| compound | system | method | remark | result |
|---|---|---|---|---|
| V_O near the a-SiO$_2$/1L-MoS$_2$ interface | a-SiO$_2$ side, 6.1 Å from interface 1, site with 2 Si nearest neighbors | HSE06+D3(BJ) | one site in one model; a metastable level; this method missed its lab check | +1/0 CTL referenced to the VBM of amorphous SiO$_2$ 2.82 eV; trap depth below the conduction band of amorphous SiO$_2$, +1/0 transition 4.65 eV |
| interstitial H near the SiO$_2$/Si(111) interface | site in a-SiO$_2$ at 0.1 Å from interface no. 1, coordinated by 2 Si in the +1 state and by 1 Si in the -1 state | HSE | one site in one model; a metastable level; this method missed its lab check | 0/-1 CTL referenced to the VBM of amorphous SiO$_2$ 4.21 eV; trap depth below the conduction band of amorphous SiO$_2$, 0/-1 transition 3.26 eV |
| a Si vacancy near the interface of SiO2 on Si0.75Ge0.25(001) strained to Si | 5.0 Å into the Si0.75Ge0.25 from interface 1, at a site bonded to 1 Ge + 3 Si | HSE | one site in one model; a nearby site is lower; a lower state of another sort isn't counted; not converged with the cell's size; this method missed its lab check | 0/-1 CTL referenced to the VBM of amorphous SiO$_2$ 3.97 eV; trap depth below the conduction band of amorphous SiO$_2$, 0/-1 transition 3.50 eV |
| H interstitial near SiO$_2$ on both polar faces of Al$_{0.25}$Ga$_{0.75}$N | 1.0 Å deep in a-SiO$_2$ beyond interface no. 1 (metal-polar Al$_{0.25}$Ga$_{0.75}$N(0001)), attached to 1 O at charge state +1, to 1 Ga at charge state -1 | HSE | one site in one model; a metastable level; the H stays a proton, with its electrons on the stack's own atoms; this method missed its lab check | 0/-1 CTL referenced to the VBM of amorphous SiO$_2$ 3.10 eV; trap depth below the conduction band of amorphous SiO$_2$, 0/-1 transition 4.38 eV |
| N on O's site near the interface of monoclinic HfO2(001) on amorphous SiO2 | interface 2, 0.5 Å deep in monoclinic HfO$_2$, coordination 2 Hf + 1 Si | HSE | one site in one model; involves a charge at which the stack's own anions bond to each other; this method missed its lab check | +1/0 CTL referenced to the VBM of amorphous SiO$_2$ 1.66 eV; trap depth below the conduction band of amorphous SiO$_2$, +1/0 transition 5.82 eV |